{"formula": "TiNbRu4Rh2Al4", "sg": "C2/m", "xc": "DFT-PBEsol", "bulk modulus [GPa]": 227}
{"formula": "TaCuGa2", "sg": "P4/mmm", "xc": "DFT-HSE06", "bulk modulus [GPa]": 154}